Simulation summary

HSE06 with spin–orbit coupling gives electron carriers in ZnAl$_2$Se$_3$S [P1] a Seebeck coefficient (1e+18 cm⁻³ doping, 900 K) of -495 μV/K, a Seebeck coefficient (1e+19 cm⁻³ doping, 900 K) of -304 μV/K and a Seebeck coefficient (1e+20 cm⁻³ doping, 900 K) of -167 μV/K.

HSE06 with spin–orbit coupling gives electrons in BrCl [Cmcm] a Seebeck coefficient (1e+18 cm⁻³ doping, 900 K) of -846 μV/K, a Seebeck coefficient (1e+19 cm⁻³ doping, 900 K) of -647 μV/K, a Seebeck coefficient (1e+20 cm⁻³ doping, 900 K) of -449 μV/K and a Seebeck coefficient (1e+21 cm⁻³ doping, 900 K) of -254 μV/K.

r2SCAN with spin–orbit coupling predicts that holes in Ti2Ni2InSb [I-42d] (remark: The undoped crystal's own electrons and holes change the coefficient by 10 μV/K or more up to 10¹⁹ per cm³ at 600 K and up to 10²⁰ at 900 K, and the second set's often at heavier doping and lower temperature too. Those values, of which some even have their sign reversed, hang on the gap, and on giving electrons and holes the same relaxation time. HSE06 gives these bands a gap of 0.60 eV) has a Seebeck coefficient (1e+18 cm⁻³ doping, 900 K) of -124 μV/K, a Seebeck coefficient (1e+19 cm⁻³ doping, 900 K) of -65 μV/K, a Seebeck coefficient (1e+20 cm⁻³ doping, 900 K) of 286 μV/K and a Seebeck coefficient (1e+21 cm⁻³ doping, 900 K) of 211 μV/K.

HSE06 with spin–orbit coupling predicts that electrons in Cu2CdSnSe2S2 [Fmm2] has a Seebeck coefficient (1e+18 cm⁻³ doping, 900 K) of -374 μV/K, a Seebeck coefficient (1e+19 cm⁻³ doping, 900 K) of -200 μV/K and a Seebeck coefficient (1e+20 cm⁻³ doping, 900 K) of -82 μV/K.

HSE06 with spin–orbit coupling predicts that electrons in BiSiTe3 [P-31m] has a Seebeck coefficient (1e+18 cm⁻³ doping, 900 K) of -141 μV/K, a Seebeck coefficient (1e+19 cm⁻³ doping, 900 K) of -237 μV/K and a Seebeck coefficient (1e+20 cm⁻³ doping, 900 K) of -142 μV/K.

r2SCAN with spin–orbit coupling gives holes in IrSe2 [Pnma] (remark: The undoped crystal's own electrons and holes change the coefficient by 10 μV/K or more up to 10²¹ per cm³ at 300 K, up to 10²¹ at 600 K and up to 10²¹ at 900 K, and the second set's often at heavier doping and lower temperature too. Those values hang on the overlap, and on giving electrons and holes the same relaxation time. r2SCAN can close a real gap. HSE06 gives these bands no gap) a Seebeck coefficient (1e+18 cm⁻³ doping, 900 K) of 16 μV/K, a Seebeck coefficient (1e+19 cm⁻³ doping, 900 K) of 16 μV/K, a Seebeck coefficient (1e+20 cm⁻³ doping, 900 K) of 18 μV/K and a Seebeck coefficient (1e+21 cm⁻³ doping, 900 K) of 32 μV/K.

HSE06 with spin–orbit coupling predicts that electron carriers in double perovskite Ca$_2$MgWO$_6$ has a Seebeck coefficient (1e+18 cm⁻³ doping, 900 K) of -792 μV/K, a Seebeck coefficient (1e+19 cm⁻³ doping, 900 K) of -594 μV/K, a Seebeck coefficient (1e+20 cm⁻³ doping, 900 K) of -397 μV/K and a Seebeck coefficient (1e+21 cm⁻³ doping, 900 K) of -210 μV/K.

HSE06 with spin–orbit coupling predicts that electron carriers in CsAu(NH$_3$) [C2/c] has a Seebeck coefficient (1e+18 cm⁻³ doping, 900 K) of -618 μV/K, a Seebeck coefficient (1e+19 cm⁻³ doping, 900 K) of -470 μV/K, a Seebeck coefficient (1e+20 cm⁻³ doping, 900 K) of -275 μV/K and a Seebeck coefficient (1e+21 cm⁻³ doping, 900 K) of -102 μV/K.

HSE06 with spin–orbit coupling gives electron carriers in BaGeF$_6$ [R$\bar{3}$m] a Seebeck coefficient (1e+18 cm⁻³ doping, 900 K) of -565 μV/K, a Seebeck coefficient (1e+19 cm⁻³ doping, 900 K) of -368 μV/K and a Seebeck coefficient (1e+20 cm⁻³ doping, 900 K) of -182 μV/K.

HSE06 with spin–orbit coupling gives hole transport in NbOF$_3$ [Cmcm] a Seebeck coefficient (1e+18 cm⁻³ doping, 900 K) of 767 μV/K, a Seebeck coefficient (1e+19 cm⁻³ doping, 900 K) of 569 μV/K, a Seebeck coefficient (1e+20 cm⁻³ doping, 900 K) of 371 μV/K and a Seebeck coefficient (1e+21 cm⁻³ doping, 900 K) of 175 μV/K.

HSE06 with spin–orbit coupling predicts that electron carriers in ordered Hg$_{0.125}$Cd$_{0.875}$Te [F$\bar{4}$3m] has a Seebeck coefficient (1e+18 cm⁻³ doping, 900 K) of -335 μV/K and a Seebeck coefficient (1e+19 cm⁻³ doping, 900 K) of -159 μV/K.

r2SCAN with spin–orbit coupling gives electron carriers in Dy$_2$B$_4$C [Immm] (remark: The undoped crystal's own electrons and holes change the coefficient by 10 μV/K or more up to 10²¹ per cm³ at 300 K, up to 10²¹ at 600 K and up to 10²¹ at 900 K, and the second set's often at heavier doping and lower temperature too. Those values hang on the overlap, and on giving electrons and holes the same relaxation time. r2SCAN can close a real gap) a Seebeck coefficient (1e+18 cm⁻³ doping, 900 K) of -9 μV/K, a Seebeck coefficient (1e+19 cm⁻³ doping, 900 K) of -9 μV/K, a Seebeck coefficient (1e+20 cm⁻³ doping, 900 K) of -9 μV/K and a Seebeck coefficient (1e+21 cm⁻³ doping, 900 K) of -6 μV/K.

r2SCAN with spin–orbit coupling predicts that electron carriers in Ba$_2$ZnSb$_2$ [Ibam] (remark: The undoped crystal's own electrons and holes change the coefficient by 10 μV/K or more up to 10¹⁹ per cm³ at 600 K and up to 10²⁰ at 900 K, and the second set's often at heavier doping and lower temperature too. Those values, of which some even have their sign reversed, hang on the gap, and on giving electrons and holes the same relaxation time. r2SCAN usually makes a gap too narrow. HSE06 gives these bands a gap of 0.58 eV) has a Seebeck coefficient (1e+18 cm⁻³ doping, 900 K) of 27 μV/K, a Seebeck coefficient (1e+19 cm⁻³ doping, 900 K) of -110 μV/K, a Seebeck coefficient (1e+20 cm⁻³ doping, 900 K) of -273 μV/K and a Seebeck coefficient (1e+21 cm⁻³ doping, 900 K) of -122 μV/K.

r2SCAN with spin–orbit coupling gives electron carriers in Ga$_5$As$_2$PS$_3$ [Pmm2] a Seebeck coefficient (1e+18 cm⁻³ doping, 900 K) of -528 μV/K, a Seebeck coefficient (1e+19 cm⁻³ doping, 900 K) of -336 μV/K and a Seebeck coefficient (1e+20 cm⁻³ doping, 900 K) of -174 μV/K.

r2SCAN with spin–orbit coupling predicts that holes in Al2SiSe [I-42d] has a Seebeck coefficient (1e+18 cm⁻³ doping, 900 K) of 765 μV/K, a Seebeck coefficient (1e+19 cm⁻³ doping, 900 K) of 568 μV/K, a Seebeck coefficient (1e+20 cm⁻³ doping, 900 K) of 371 μV/K and a Seebeck coefficient (1e+21 cm⁻³ doping, 900 K) of 181 μV/K.

r2SCAN with spin–orbit coupling predicts that hole transport in Rb$_3$(CO$_3$)F [R$\bar{3}$c] (remark: The holes are so heavy that they may hop rather than move in bands, which the calculation assumes) has a Seebeck coefficient (1e+18 cm⁻³ doping, 900 K) of 787 μV/K, a Seebeck coefficient (1e+19 cm⁻³ doping, 900 K) of 589 μV/K, a Seebeck coefficient (1e+20 cm⁻³ doping, 900 K) of 390 μV/K and a Seebeck coefficient (1e+21 cm⁻³ doping, 900 K) of 186 μV/K.